Simulation summary

We ran rev-vdW-DF2 on Bi4As2Se3 [P-3m1] and found that its net magnetization is 0.00 μB per atom.

When CePd2Ga2 [P4/nmm] is calculated with r2SCAN meta-GGA, the calculated energy band gap is 0.00 eV.

When PbSb4Te7 [P-3m1] is calculated with optB86b-vdW, the formation energy per atom is -0.16 eV atom⁻¹.

When Sc₆As₅Te [C2/m] is calculated with r2SCAN meta-GGA, the average volume per atom is 21.3 Å^3/atom.

When the TiV₂(001) surface [I4/mmm] is calculated with the study of adsorption in HSE06 (starting from r2SCAN's structures) (remark: on one of two sides that nearly tie), the E_ads(H) from HSE06 is -0.90 eV and the difference in adsorption energy (H minus OH) at the HSE06 level is 0.92 eV.

We ran r2SCAN meta-GGA on In₃AsSe₆ [P1̄] and found that its net magnetization is 0.00 μB per atom.

When Ni2SbTe [P-6m2] is calculated with r2SCAN meta-GGA, the net magnetization is 0.00 μB per atom.

We ran r2SCAN meta-GGA on La₆HfO₁₂ [R3̄] and found that its density ρ is 6.45 g/cm3, its decomposition energy ΔE_d (compound minus competing phases) is 96 meV/atom, its crystal binding energy relative to isolated atoms is 6.83 eV atom⁻¹ and its D(E_F) is 0.47 per eV per atom.